PBE0-D3(BJ)/SMD//B3LYP-D4 gives the aqueous reaction of H2SO4 with Si(NH2)3–N(SiH3)2 (a molecular model of silicon nitride) to cleave the Si–N linkage (3 extra explicit H2O, [preassociated etchant] = 1 M, associative mechanism) (remark: this method missed its lab check) a Gibbs energy of the fourth transition state relative to the separated reactants (Si-O forms, 25 °C) of -54.1 kJ/mol, a Gibbs energy of the fourth intermediate relative to the separated reactants (adduct, 25 °C) of -124.3 kJ/mol, a Gibbs energy of the fifth transition state relative to the separated reactants (2 H transfers, 25 °C) of -48.8 kJ/mol, a Gibbs energy of the fifth intermediate relative to the separated reactants (adduct, 25 °C) of -56.8 kJ/mol, a Gibbs energy of the sixth transition state relative to the separated reactants (Si-N breaks, 25 °C) of -47.8 kJ/mol and a Gibbs energy of the product complex relative to the separated reactants (25 °C) of -111.3 kJ/mol. r²SCAN-D4/SMD//B3LYP-D4 gives the combined attack of HF and H3O⁺ on a Zr(OH)2F-OZr(OH)3 cluster representing ZrO2 with Zr–O bond rupture in aqueous medium (via initial addition of the incoming ligand to the metal, 1 M etchant as a preformed complex, 3 added explicit waters) (remark: this method missed its lab check; includes the metal's uptake of water; the metal may hold too few waters; forms with a further bridge, which can be much lower, were left out) a Gibbs energy of the fourth transition state relative to the separated reactants (Zr-O breaks, 25 °C) of -110.1 kJ/mol and a Gibbs energy of the product complex relative to the separated reactants (25 °C) of -125.4 kJ/mol. LC-ωPBE-D3(BJ)/SMD//B3LYP-D4 predicts that the wet-etch step in which aqueous HF2⁻ breaks the Si-O bond of the SiO2 cluster model SiF3-OSiF3 (extra explicit waters: 3, etchant: 1 M, mechanism: associative) (remark: this method missed its lab check) has a Gibbs energy of the fourth transition state relative to the separated reactants (Si-F forms and H transfer, 25 °C) of -22.4 kJ/mol, a Gibbs energy of the fourth intermediate relative to the separated reactants (adduct, 25 °C) of -55.0 kJ/mol, a Gibbs energy of the fifth transition state relative to the separated reactants (Si-O breaks and H transfer, 25 °C) of -36.5 kJ/mol and a Gibbs energy of the product complex relative to the separated reactants (25 °C) of -63.0 kJ/mol. PBE0-D3(BJ)/SMD//B3LYP-D4 predicts that the silicon nitride wet-etch step in which water, aided by NH3, cleaves the Si-N bond of the model cluster Si(NHSiH3)2(OH)-NHSiH3 in aqueous solution (extra explicit waters: 3, etchant: 1 M, mechanism: associative) (remark: this method missed its lab check; in ωB97M-V/SMD it lies below a neighboring minimum, so is no barrier from that side) has a Gibbs energy of the fourth transition state relative to the separated reactants (Si-N breaks, 25 °C) of 38.6 kJ/mol. PBE0-D3(BJ)/SMD//B3LYP-D4 predicts that the cleavage of the Si-N bond in Si(NH2)3-N(SiH3)2 (Si3N4 cluster model) by aqueous HF in the presence of HCl (3 extra explicit H2O, [preassociated etchant] = 1 M, associative mechanism) (remark: this method missed its lab check) has a Gibbs energy of the fourth transition state relative to the separated reactants (Si-F forms, 25 °C) of -54.9 kJ/mol, a Gibbs energy of the fourth intermediate relative to the separated reactants (adduct, 25 °C) of -149.0 kJ/mol, a Gibbs energy of the fifth transition state relative to the separated reactants (2 H transfers, 25 °C) of -75.2 kJ/mol, a Gibbs energy of the fifth intermediate relative to the separated reactants (adduct, 25 °C) of -84.9 kJ/mol, a Gibbs energy of the sixth transition state relative to the separated reactants (Si-N breaks, 25 °C) of -73.4 kJ/mol and a Gibbs energy of the product complex relative to the separated reactants (25 °C) of -176.6 kJ/mol. LC-ωPBE-D3(BJ)/SMD//B3LYP-D4 gives Ta–O bond cleavage in TaO(OH)2-OTaO(OH)2 (a cluster model of Ta2O5) by H2SO4 in aqueous solution (via initial addition of the incoming ligand to the metal, 1 M etchant as a preformed complex, 3 added explicit waters) (remark: this method missed its lab check; includes the metal's uptake of water; the metal may hold too few waters; forms with a further bridge, which can be much lower, were left out) a Gibbs energy of the fourth transition state relative to the separated reactants (Ta-O breaks, 25 °C) of -84.2 kJ/mol and a Gibbs energy of the product complex relative to the separated reactants (25 °C) of -87.0 kJ/mol. ωB97M-V/SMD//B3LYP-D4 gives F⁻ attack on a SiF3-OSi(OH)3 cluster representing SiO2 with Si–O bond rupture in aqueous medium (extra explicit waters: 3, etchant: 1 M, mechanism: associative) (remark: this method missed its lab check) a Gibbs energy of the fourth transition state relative to the separated reactants (Si-O breaks, 25 °C) of -12.9 kJ/mol and a Gibbs energy of the product complex relative to the separated reactants (25 °C) of -30.5 kJ/mol. PBE0-D3(BJ)/SMD//B3LYP-D4 predicts that the aqueous cleavage of the Ge-O bond of Ge(OH)2F-OSiH3 (a cluster model of SiGe's oxide) by HF2⁻ (3 further explicit waters, etchant at 1 mol/L, associative path) (remark: this method missed its lab check) has a Gibbs energy of the fourth transition state relative to the separated reactants (Ge-O breaks, 25 °C) of 12.2 kJ/mol and a Gibbs energy of the product complex relative to the separated reactants (25 °C) of -10.4 kJ/mol.